Compound; Case; Functional; Remark; Result
otherwise clean GaN(10-10) surface; "reaction Ga(CH3)2* + H* → GaCH3* + CH4(g) (elimination from an adsorbed fragment; the group's CH3 leaves with the other site's H) at two bonded surface atoms (Ga-H and N-Ga(CH3)2), 1.32 nm² slab cell"; r2SCAN+rVV10; -; "zero-point correction to the activation barrier -0.04 eV; zero-point correction to the reaction energy (to the separated products) 0.03 eV"
(0001) face of beta-Si3N4 carrying 6.0 NH2 and 6.0 NH groups per square nanometer; "etch step (*N)2SnF2 + H2O(g) → (*N)SnF2(OH) + *NH (H2O breaking the Sn-N back bond; once the site has reacted with 1 HF; Sn in place of the reacting Si atom; the site also has a dative bond to *NH2), periodic slab with a lateral area of 1.50 nm²"; r2SCAN+rVV10; -; "zero-point correction to the activation barrier (from the adsorbed state) -0.07 eV; zero-point correction to the transition-state energy (relative to the separated reactants) 0.02 eV; zero-point correction to the adsorption energy before reaction 0.09 eV; zero-point correction to the reaction energy (from the separated reactants to the product) 0.10 eV"
amorphous SiO2 surface with an OH density of 4.1 nm⁻²; etch step (*O)3Si(OH) + HI(g) → (*O)3SiI + H2O(g) (HI replacing OH), reactant-state bonds at one Si centre: r(Si–O) = 1.59/1.61/1.64/1.65 Å, cell area = 1.45 nm²; r2SCAN+rVV10; "one patch of a glass that a learned potential made; one site of one small amorphous model; the surface is metastable, as it has a lower form"; "zero-point correction to the activation barrier (from the adsorbed state) 0.10 eV; zero-point correction to the transition-state energy (relative to the separated reactants) 0.14 eV; zero-point correction to the adsorption energy before reaction 0.04 eV; zero-point correction to the reaction energy (from the separated reactants to the separated products) 0.04 eV"
clean Si(001)-(2×1) surface; "reaction SiH3Cl(g) → SiH2Cl* + H* (dissociative adsorption; SiH2Cl goes to the Ge atom and H to the Si atom) at the two atoms of one dimer (bare Si and bare Ge), 2.36 nm² slab cell"; r2SCAN+rVV10; -; "zero-point correction to the activation barrier (from the adsorbed state) -0.03 eV; zero-point correction to the transition-state energy (relative to the separated reactants) 0.00 eV; zero-point correction to the adsorption energy before reaction 0.02 eV; zero-point correction to the reaction energy (from the separated reactants to the product) 0.04 eV"
otherwise clean germanium (001)-(2×1) surface; "reaction SnCl3* → SnCl2* + Cl* (decomposition of an adsorbed fragment; the group's Cl moves to a surface Ge atom that is bonded to its site, and its Sn atom bonds to a surface Ge atom that is bonded to its site) at neighbouring atoms of two dimers in one row (Ge-SnCl3 and Ge-Cl), 2.56 nm² slab cell"; r2SCAN+rVV10; "the initial surface has a lower form; the reference surface relaxed to a lower form; the saddle covers only part of the step; the saddle may be that of another motion; the surface rearranged as it relaxed"; zero-point correction to the activation barrier 0.00 eV
otherwise Br-covered Si(001)-2×1; reaction B2H6(g) → BH3* + BH3(g) (dissociative adsorption) at the two atoms of one dimer (bare Si and bare Si), 2.36 nm² cell; r2SCAN+rVV10; the saddle covers only part of the step; "zero-point correction to the activation barrier (from the adsorbed state) -0.06 eV; zero-point correction to the transition-state energy (relative to the separated reactants) -0.03 eV"
otherwise hydrogen-terminated 4H-SiC(000-1) surface with steps one bilayer high; reaction B(CH3)3(g) → B(CH3)2* + CH3* (dissociative adsorption) at two neighbouring atoms of a step's edge (bare Si and bare Si), 2.62 nm² slab cell; r2SCAN+rVV10; -; zero-point correction to the activation barrier (from the adsorbed state) -0.03 eV
amorphous Al2O3 with 7.2 F/nm²; ligand transfer F* + AlCl(CH3)2 → Cl* + AlF(CH3)2, which hands Cl to a top Al atom (originally bonded to 2 O and 2 F), lateral cell area of 1.11 nm²; r2SCAN+rVV10; "one patch of a glass that a learned potential made; the surface is metastable, as it has a lower form"; "zero-point correction to the activation barrier (from the adsorbed state) -0.01 eV; zero-point correction to the transition-state energy (relative to the separated reactants) 0.04 eV; zero-point correction to the adsorption energy before reaction 0.05 eV; zero-point correction to the reaction energy (from the separated reactants to the separated products) -0.01 eV"
Au(111) + 3.4 Cl nm⁻² (terrace); etch step *AuCl2 + *Cl → AuCl3(g) (the Au is an adatom, and takes Cl from the terrace), lateral cell area of 1.16 nm²; r2SCAN+rVV10; the saddle may be that of another motion; zero-point correction to the activation barrier (from the start of the path) 0.00 eV
H-terminated In0.5Ga0.5P(001)-(2×2); "reaction In(CH3)3(g) + H* → In(CH3)2* + CH4(g) (exchange with a surface group; the molecule's C atom bonds to the surface group's H atom, and the rest of the molecule stays on the surface) at a surface P atom, one H per dimer, 1.28 nm² cell"; r2SCAN+rVV10; one random arrangement of the alloy; "zero-point correction to the activation barrier (from the adsorbed state) -0.06 eV; zero-point correction to the transition-state energy (relative to the separated reactants) -0.03 eV; zero-point correction to the adsorption energy before reaction 0.03 eV; zero-point correction to the reaction energy (from the separated reactants to the separated products) 0.07 eV"
AlN(0001) with co-adsorbed H on surrounding sites; "reaction NH2* + H* → NH* + H2(g) (elimination from an adsorbed fragment; the group's H leaves with the other site's H) at two neighbouring top atoms (Al-NH2 and Al-H), fractional H surface coverage 0.75, slab supercell with 1.00 nm² surface area per side"; r2SCAN+rVV10; the surface rearranged as it relaxed; "zero-point correction to the activation barrier -0.11 eV; zero-point correction to the reaction energy (to the separated products) -0.24 eV"
hydroxylated m-ZrO2(001) with 7.5 bridging OH groups per nm²; "reaction O-Hf(NEtMe)3* + H2O → O-Hf(NEtMe)2(OH)* + HNEtMe (co-reactant's ligand exchange; following O-H* + Hf(NEtMe)4 → O-Hf(NEtMe)3* + HNEtMe; the grafted Hf is bonded to two O and one OH of the surface), 1.07 nm² slab cell"; r2SCAN+rVV10; -; "zero-point correction to the activation barrier (from the adsorbed state) -0.03 eV; zero-point correction to the transition-state energy (relative to the separated reactants) 0.08 eV; zero-point correction to the adsorption energy before reaction 0.11 eV; zero-point correction to the reaction energy (from the separated reactants to the separated products) 0.08 eV"